Calculated properties

| crystal | space group | system | method | remark | result |
|---|---|---|---|---|---|
| W2NiCoP4 | No. 164 | point defect V_W^0, simulation box of 32 atoms | DFT-r2SCAN | - | mean outward shift of the defect site's first shell of neighbours -0.051 Å; largest shift of a host atom 0.117 Å |
| BiSn5Y8 | No. 82 | point defect Y_Sn^0 (site 2 of 2), simulation box of 28 atoms | DFT-r2SCAN | - | mean outward shift of the defect site's first shell of neighbours 0.105 Å; largest shift of a host atom 0.683 Å |
| In3Ga3PAs5 | Pm | neutral Ga vacancy (site 1 of 3), 24-atom cell | DFT-r2SCAN | - | mean outward shift of the defect site's first shell of neighbours -0.194 Å; largest shift of a host atom 0.392 Å |
| ZrSc4O | No. 2 | point defect V_Sc^0 (14-fold site), simulation box of 36 atoms | DFT-r2SCAN | - | mean outward shift of the defect site's first shell of neighbours 0.154 Å; largest shift of a host atom 0.164 Å |
| Rh2Ta | No. 194 | point defect V_Ta^0, simulation box of 36 atoms | DFT-r2SCAN | - | mean outward shift of the defect site's first shell of neighbours -0.181 Å; largest shift of a host atom 1.369 Å |
| ZrPt2S2Te4 | P3m1 | neutral Zr-on-Pt antisite (next to 6 Te), 36-atom cell | r2SCAN+rVV10 | - | mean outward shift of the defect site's first shell of neighbours 0.166 Å; largest shift of a host atom 0.452 Å |
| Cd2CaCs2Te4 | No. 12 | point defect V_Te^0 (3-fold site), simulation box of 36 atoms | DFT-HSE06 | - | mean outward shift of the defect site's first shell of neighbours -0.393 Å; largest shift of a host atom 0.567 Å |
| Sn3CuPd12 | No. 123 | point defect Cu_Sn^0 (site 2 of 2), simulation box of 32 atoms | DFT-r2SCAN | - | mean outward shift of the defect site's first shell of neighbours -0.031 Å; largest shift of a host atom 0.063 Å |
| Ga6NPAs4 | No. 8 | point defect V_Ga^0 (site 4 of 6), simulation box of 36 atoms | DFT-r2SCAN | doubtful: the result may have an error that comes from the set-up or the analysis | mean outward shift of the defect site's first shell of neighbours 0.451 Å |
| Mn4VZr | No. 216 | point defect Vac_V^0, simulation box of 24 atoms | DFT-r2SCAN | doubtful | mean outward shift of the defect site's first shell of neighbours 0.067 Å; largest shift of a host atom 0.185 Å |
| Ca5Pd4Au | P4/mmm | neutral Ca vacancy (site 2 of 3), 40-atom cell | DFT-r2SCAN | - | mean outward shift of the defect site's first shell of neighbours 0.239 Å; largest shift of a host atom 1.190 Å |
| Al3In5P7Sb | No. 6 | point defect In_P^0 (site 7 of 7), simulation box of 32 atoms | DFT-r2SCAN | - | mean outward shift of the defect site's first shell of neighbours 0.180 Å; largest shift of a host atom 0.324 Å |
| AuNi2Sc | No. 123 | point defect Sc_Au^0, simulation box of 32 atoms | DFT-r2SCAN | - | mean outward shift of the defect site's first shell of neighbours 0.036 Å; largest shift of a host atom 0.102 Å |
| Ir3Nb2Mg | No. 123 | point defect Ir_Mg^0, simulation box of 24 atoms | DFT-r2SCAN | - | mean outward shift of the defect site's first shell of neighbours -0.029 Å; largest shift of a host atom 0.049 Å |
| LaPt2Al3 | P6/mmm | neutral La vacancy, 36-atom cell | DFT-r2SCAN | - | mean outward shift of the defect site's first shell of neighbours -0.048 Å; largest shift of a host atom 0.206 Å |
| NbTaIn2N4 | No. 187 | point defect V_In^0, simulation box of 32 atoms | DFT-r2SCAN | - | mean outward shift of the defect site's first shell of neighbours 0.127 Å; largest shift of a host atom 0.140 Å |
| Cu7Ge | No. 225 | point defect Ge_Cu^0 (next to 12 Cu), simulation box of 32 atoms | DFT-r2SCAN | - | mean outward shift of the defect site's first shell of neighbours 0.018 Å; largest shift of a host atom 0.018 Å |
| Zn3Al | P4/mmm | neutral Zn-on-Al antisite, 32-atom cell | DFT-r2SCAN | - | mean outward shift of the defect site's first shell of neighbours -0.014 Å; largest shift of a host atom 0.033 Å |
| ZnPd6Zr | No. 123 | point defect V_Pd^0 (site 2 of 2), simulation box of 32 atoms | DFT-r2SCAN | - | mean outward shift of the defect site's first shell of neighbours -0.043 Å; largest shift of a host atom 0.064 Å |
| In2Sc2Y3N7 | No. 44 | point defect V_Y^0 (site 3 of 3), simulation box of 28 atoms | DFT-r2SCAN | - | mean outward shift of the defect site's first shell of neighbours 0.141 Å; largest shift of a host atom 0.181 Å |
| Ir9Ti2Sc | No. 123 | point defect V_Ir^0 (site 1 of 4), simulation box of 48 atoms | DFT-r2SCAN | - | mean outward shift of the defect site's first shell of neighbours -0.010 Å; largest shift of a host atom 0.077 Å |
| AlCr3Zn2Se8 | No. 166 | point defect V_Zn^0, simulation box of 28 atoms | DFT-r2SCAN | - | mean outward shift of the defect site's first shell of neighbours -0.029 Å; largest shift of a host atom 0.117 Å |
| Hf7C3 | R-3m | neutral Hf vacancy (site 2 of 4), 30-atom cell | DFT-r2SCAN | - | mean outward shift of the defect site's first shell of neighbours 0.152 Å; largest shift of a host atom 0.153 Å |
| Zn4Cd3Te7 | No. 160 | point defect V_Te^0 (site 6 of 7), simulation box of 42 atoms | DFT-r2SCAN | - | mean outward shift of the defect site's first shell of neighbours -0.422 Å; largest shift of a host atom 0.706 Å |
| Ga3InAsSb3 | No. 160 | point defect In_Sb^0 (next to 3 Ga and 1 In), simulation box of 32 atoms | DFT-r2SCAN | - | mean outward shift of the defect site's first shell of neighbours -0.029 Å; largest shift of a host atom 0.065 Å |
| Mg2Zn5Te7 | Imm2 | neutral Te vacancy (site 2 of 4), 28-atom cell | DFT-r2SCAN | - | mean outward shift of the defect site's first shell of neighbours -0.174 Å; largest shift of a host atom 0.856 Å |
| MnY2Si2 | No. 12 | point defect V_Si^0 (next to 3 Mn, 1 Si and 5 Y), simulation box of 30 atoms | DFT-PBEsol | - | mean outward shift of the defect site's first shell of neighbours 0.002 Å; largest shift of a host atom 0.102 Å |
| AlSc5N6 | No. 47 | point defect V_Al^0, simulation box of 48 atoms | DFT-r2SCAN | - | mean outward shift of the defect site's first shell of neighbours 0.207 Å; largest shift of a host atom 0.273 Å |
| Mg2Zn3S4Se | Cm | neutral S vacancy (site 4 of 4), 30-atom cell | DFT-HSE06 | - | mean outward shift of the defect site's first shell of neighbours -0.252 Å; largest shift of a host atom 0.512 Å |
| Ti4NbN4 | I4/m | neutral Ti-on-Nb antisite, 36-atom cell | DFT-r2SCAN | - | mean outward shift of the defect site's first shell of neighbours -0.057 Å; largest shift of a host atom 0.057 Å |
| FeV3Ti2 | No. 166 | point defect Fe_V^0, simulation box of 24 atoms | DFT-r2SCAN | - | mean outward shift of the defect site's first shell of neighbours -0.026 Å; largest shift of a host atom 0.066 Å |
| Zn2Cd3S4Te | No. 44 | point defect Zn_Cd^0 (site 1 of 3), simulation box of 30 atoms | DFT-HSE06 | - | mean outward shift of the defect site's first shell of neighbours -0.149 Å; largest shift of a host atom 0.164 Å |